* fluorinated monoclinic ZrO2(-111), with 18.0 F per nm², etch step HF(g) → F (on 1 Zr) + H (on 1 O) (HF splitting its H-F bond, starting over Zr and O), 1.33 nm² cell: r2SCAN+rVV10 (remark: the surface is metastable, as it has a lower form) F-H distance at the transition state (a bond that the reaction breaks) 1.46 Å
* InGaZnO4 in the amorphous state, O atom (bonded to 1 In, 1 Ga and 2 Zn; 3.32 Å from the defect) at an O vacancy (charge 0; the missing O was bonded to 3 In and 1 Ga; nearest metals Ga at 1.4 Å, In at 1.9 Å, In at 2.2 Å, In at 2.6 Å and Ga at 3.4 Å): HSE06 on r2SCAN geometries (remark: such values missed their lab check; a learned potential made the glass) quadrupole coupling C_Q of ¹⁷O -3.00 MHz
* amorphous indium gallium zinc oxide with an atomic ratio of In:Ga:Zn = 1:1:2, In atom (bonded to 6 O at 2.15 to 2.54 Å), defect-free quenched configuration #6: DFT-r2SCAN (remark: such values missed their lab check, which had only other elements; a learned potential made the glass) quadrupole coupling C_Q of ¹¹⁵In 192 MHz, field-gradient asymmetry η 0.34
* Y-substituted wurtzite AlN (16.7% cation-site substitution), 0 GPa, one Al40Y8N48 quasirandom supercell, lowest of the unconstrained ferroelectric switching paths found, 48 formula units: DFT-PBEsol (remark: not checked against measurements) switching barrier 60.8 meV per formula unit
* bare Cu(111), reaction Hf(NEtMe)4 → C12H31HfN4* + H* (by C-H scission; Hf(NEtMe)4 = tetrakis(ethylmethylamido)hafnium) at a full inhibitor layer of pyridine (bound by pyridine → C5H4N* + ½ H2; 4.7 per nm²), less one molecule per cell,, 1.48 nm² cell: rev-vdW-DF2//r2SCAN+rVV10 (remark: not checked against measurements) transition-state energy (relative to the separated reactants) 1.05 eV, activation barrier (from the adsorbed state) 1.95 eV, shift of the transition-state energy by the inhibitor (inhibited less uninhibited surface, each at its best site) 1.81 eV, reaction energy (from the separated reactants to the adsorbed products) 0.57 eV
* wz-AlN:Zn,Ta with 25% Zn and 12.5% Ta as percentages of all cation sites, zero stress, one Al30Zn12Ta6N48 special quasirandom structure (SQS): r2SCAN+rVV10 mean Born effective charge of Al (perpendicular to c) 2.67 e, mean Born effective charge of Al (along c) 2.78 e, mean Born effective charge of Ta (perpendicular to c) 3.85 e, mean Born effective charge of Ta (along c) 4.66 e, mean Born effective charge of Zn (perpendicular to c) 1.84 e, mean Born effective charge of Zn (along c) 2.01 e
* gas-phase dissociative electron attachment e⁻ + RuMe4 → RuMe3 + CH3⁻: PBE0-D3(BJ)//ωB97X-D3(BJ) (remark: not checked against measurements) thermochemical threshold energy at 0 K 2.66 eV
* gas-phase reaction MoF4(OH) → MoF3(OH) + F: ωB97M(2)//PBE0-D3(BJ) bond dissociation enthalpy at 298 K 426.1 kJ/mol
* ScAl (space group Pm-3m), Cl trapped at a vacancy of Sc: RPBE on rescaled r2SCAN geometries (remark: not checked against measurements) log10 of the vacancies per host atom needed to trap half of the Cl (100 °C) -16.2, log10 of the vacancies per host atom needed to trap half of the Cl (400 °C) -9.6, log10 of the vacancies per host atom needed to trap half of the Cl (800 °C) -6.6
* RuO(OH)(a) → RuO(a) + OH(a) on the (110) face of CsCl-prototype RuSi terminated by both Ru and Si: rev-vdW-DF2 Ru-O distance in the transition state (breaking bond) 2.78 Å, magnitude of the transition state's imaginary frequency (rigid slab) 63 cm-1, net Bader charge on the adsorbate in the transition state -1.93 e, zero-point correction to the forward barrier -0.03 eV
* amorphous In-Ga-Zn oxide (In:Ga:Zn = 4:1:1), In atom (neighbours O at 2.11, 2.14, 2.16, 2.20, 2.22 and 2.40 Å; nearest metal In at 3.16 Å; 2.77 Å from the defect) at interstitial H (charge 0; as H on metal; nearest metals Zn at 1.7 Å, In at 2.7 Å, In at 2.7 Å, In at 2.8 Å and In at 3.0 Å): HSE06 on r2SCAN geometries (remark: a learned potential made the glass; this method's Ga and In couplings were 30 to 70% too small in two measured radicals; the isotropic part lacks core polarization; this form is never the stable one in HSE06) isotropic ¹¹⁵In hyperfine coupling -56.2 MHz, principal ¹¹⁵In hyperfine value (smallest in size) -55.4 MHz, principal ¹¹⁵In hyperfine value (middle in size) -56.3 MHz, principal ¹¹⁵In hyperfine value (largest in size) -56.9 MHz
* fluorinated β-Ga2O3(010), θ(F) = 11.6 nm⁻², reaction Ga* + 3 F* + 3 HI(g) → Ga vacancy + GaI3(g) + 3 HF(g) at a top Ga atom (originally bonded to 3 F and 2 O), periodic surface cell, 1.37 nm² in area: HSE06-D3(BJ)//r2SCAN+rVV10 (remark: r2SCAN+rVV10 missed its lab check on which materials etch; the surface is metastable, as it has a lower form) overall reaction energy per atom removed 2.30 eV
* amorphous indium gallium zinc oxide with an atomic ratio of In:Ga:Zn = 1:1:4, O atom (bonded to 1 Ga and 2 Zn; 3.58 Å from the defect) at an O vacancy (charge 0; the missing O was bonded to 1 In and 3 Zn; nearest metals Zn at 1.5 Å, Zn at 1.7 Å, In at 1.9 Å, Zn at 2.5 Å and Zn at 3.6 Å): DFT-r2SCAN (remark: not checked against measurements; a learned potential made the glass; with the core hole its sign may differ) initial-state O 1s binding-energy shift (relative to its element's mean in the defect-free film) -0.25 eV, initial-state O 1s binding-energy shift (relative to the same atom without the defect) -0.04 eV
* the gas-phase dissociative ionization e⁻ + GeH3(OH) → GeH3⁺ + OH + 2 e⁻: B2GP-PLYP-D3(BJ)//ωB97X-D3(BJ) (remark: not checked against measurements) thermochemical threshold energy at 0 K 12.14 eV
* amorphous In-Zn oxide (In:Zn = 1:2), O atom (bonded to 2 In and 2 Zn; 3.58 Å from the defect) at an O vacancy holding one H (charge +1; as H on metal; the missing O was bonded to 2 In and 2 Zn; nearest metals Zn at 1.9 Å, In at 2.1 Å, In at 2.3 Å, Zn at 2.9 Å and Zn at 3.5 Å): HSE06 on r2SCAN geometries (remark: such values missed their lab check; a learned potential made the glass) quadrupole coupling C_Q of ¹⁷O 2.80 MHz
* Si-I, C-Co pair (C_Si–Co_i), defect charge 0, point group C2v: HSE06 at r2SCAN's lattice (remark: further local modes may be missing) mean distance from C to 4 Si neighbours (for the defect's C, 64-site cell, one k-point) 1.994 Å
* gas-phase reaction CH3NCH2 → CH2N + CH3: a collision-limit estimate on PBE0-D3(BJ) with Lindemann falloff (remark: not checked against measurements) log10 of an upper bound on the rate constant in s⁻¹ (300 °C, in 100 Pa of N2) -10.9
* protonolysis reaction TaF5 + (CH3)2NNH2 → Ta(CH3N(CH3)NH)F4 + HF in the gas phase: r2SCAN-D4//ωB97X-D3(BJ) (remark: the same calculation in ωB97M-V missed its lab check on activation energies; the saddle lies below the separated products) activation enthalpy at 298 K (from separated reactants, singlet path) -10.2 kJ/mol
* niobium and nitrogen co-doped monoclinic ZrO2 (P21/c) with cation-site and anion-site dopant fractions of 6.25% and 3.12% respectively, zero stress, one Zr30Nb2O62N2 special quasirandom structure (SQS): DFT-HSE06 (remark: not checked against measurements) mean optical permittivity 4.69
* non-crystalline In-Ga oxide of metal composition In:Ga = 1:5, Ga atom (bonded to 5 O; 3.01 Å from the defect) at an O vacancy holding one H (charge -1; as H on metal; the missing O was bonded to 1 In and 3 Ga; nearest metals Ga at 1.5 Å, Ga at 2.1 Å, Ga at 2.1 Å, In at 2.3 Å and In at 3.5 Å): HSE06 on r2SCAN geometries (remark: such values missed their lab check; a learned potential made the glass; metals trap two of the electrons, and in HSE06 such forms are almost never as stable as charge +1) quadrupole coupling C_Q of ⁷¹Ga 12.0 MHz
* monoclinic (P21/c) Hf0.5Zr0.5O2 with Ni on 6.25% of the cation sites and compensating vacancies on 3.12% of the O sites, stress-free, one quasi-random Hf15Zr15Ni2O62 cell: r2SCAN+rVV10 (remark: not checked against measurements) mean optical permittivity 4.69
* the product complex of the gas-phase reaction MoCl5 + Si(OCH3)(OSiH3)3 → Mo(OSi(OSiH3)3)Cl4 + CH3Cl, doublet; second reactant: a molecular model of a methoxy group; surface modeled: silica: PW6B95-D3(BJ)//ωB97X-D3(BJ) (remark: not checked against measurements) enthalpy at 298 K relative to the separated reactants -100.7 kJ/mol
* the reaction CH3NHCH* → CH3NHC* + H* on Ru(0001): harmonic transition-state theory on rev-vdW-DF2 (remark: this method missed its lab check on barriers) log10 of the forward rate constant in s⁻¹ (200 °C) 13.0, log10 of the forward rate constant in s⁻¹ (300 °C) 13.1, log10 of the forward rate constant in s⁻¹ (400 °C) 13.1, log10 of the backward rate constant in s⁻¹ (300 °C, per site at unit coverages) 6.4
* ZrSi2 (space group Cmcm): TASK (remark: not checked against measurements) ballistic conductance per area (across the (001) plane) 0.364 ×10¹⁵ S/m², ballistic conductance per area (across the (100) plane) 0.315 ×10¹⁵ S/m², ballistic conductance per area (across the (010) plane) 0.200 ×10¹⁵ S/m², ballistic conductance per area (across the (110) plane) 0.311 ×10¹⁵ S/m², ballistic conductance per area (across the (101) plane) 0.334 ×10¹⁵ S/m², ballistic conductance per area (across the (011) plane) 0.359 ×10¹⁵ S/m²
* bare NiSi (010) substrate (Pnma axes, b < a, c), surface Si atom (bonded to 4 Ni and Si, and to Zn of the adsorbate; 0.2 Å above the adsorbate-free surface's top heavy atom; one of 2 alike) beside reacted ZnMe2 (split into CH3Zn (on Ni and Si) and CH3 (on Si)), adsorbed at an areal density of 0.89/nm²: r2SCAN+rVV10 (remark: the thin slab distorts; the surface is metastable, as it has a lower form; other products may be lower) shortest bond length Si-Ni 2.26 Å, longest bond length Si-Ni 2.53 Å, bond length Si-Si 2.50 Å, bond length Si-Zn (to the adsorbate) 2.37 Å
* gaseous SiF2(NEtMe), name: (ethylmethylamido)difluorosilicon: CCSD(T)//ωB97X-D3(BJ) (remark: not checked against measurements; spin-contaminated) vertical ionization energy 8.15 eV
* the aqueous conversion of [Zr(CH4N2O)(OH)4(H2O)] (distorted octahedral, singlet, ligand bound by 1 carbonyl O) to [Zr(CH4N2O)(OH)4] (trigonal bipyramidal, singlet, ligand bound by 1 carbonyl O), balanced by liquid water; ligand, in any protonation state: urea: r2SCAN-D4/SMD//B3LYP-D4 with no outer waters (remark: not checked against measurements) standard Gibbs energy change at 25 °C 10.9 kJ/mol
* bare W(110), tetrakis(dimethylamido)hafnium adsorbed on a full inhibitor layer of pyrrole (bound by pyrrole → C4H4N* + ½ H2; 4.7 per nm²), 1.48 nm² cell: transition-state theory on r2SCAN+rVV10 (remark: not checked against measurements; with estimated vibrations) Arrhenius activation energy of molecular desorption (250 °C) 1.00 eV, log10 of the prefactor of molecular desorption in s⁻¹ (250 °C) 19.1, log10 of the rate constant of molecular desorption in s⁻¹ (150 °C) 7.1, log10 of the rate constant of molecular desorption in s⁻¹ (250 °C) 9.4, log10 of the rate constant of molecular desorption in s⁻¹ (350 °C) 11.0
* gas-phase dissociative electron attachment e⁻ + Hf(SMe)4 → Hf(SMe)3⁻ + SMe: r2SCAN-D4//ωB97X-D3(BJ) (remark: not checked against measurements; a ground state's spin is unsure) thermochemical threshold energy at 0 K 3.24 eV
* loss of F from Al(N(CH3)2)3F* to form Al(N(CH3)2)3* + F* on the Al-terminated (110) facet of γ-phase TiAl: optB88-vdW//rev-vdW-DF2 (remark: the same calculation in rev-vdW-DF2 missed its lab check) activation barrier from the adsorbed reactant 0.72 eV
* near-interface Si dangling bond with three Si back-bonds at Si2N2O/Si(001), 1.0 Å into the Si from interface 2, total charge 0, reaction: Si-H → bare Si + H on a nearby anion: DFT-r2SCAN (remark: one path at one site in one model; only H's modes are counted; the same calculation in HSE06 missed its lab check) zero-point correction to the forward barrier (with hydrogen) 0.047 eV, zero-point correction to the forward barrier (with deuterium) 0.033 eV, zero-point correction to the reverse barrier (with hydrogen) -0.063 eV, zero-point correction to the reverse barrier (with deuterium) -0.045 eV, zero-point correction to the reaction energy (with hydrogen) 0.110 eV, zero-point correction to the reaction energy (with deuterium) 0.078 eV
* Mo(110) + 5.4 Cl nm⁻² (terrace), etch step *MoO2 + *Cl → MoO2Cl(g) (the Mo is an adatom, and takes Cl from the terrace), periodic surface cell, 1.12 nm² in area: r2SCAN+rVV10 (remark: the initial surface has a lower form; the open-shell product is less sure) zero-point correction to the reaction energy (to the separated products) -0.03 eV